Simulation summary

[rev-vdW-DF2] TaH3Cp adsorbed on Si-terminated TaSi2(10-12) (remark: the surface itself rearranges): largest Ta-H bond length inside the adsorbate = 2.02 Å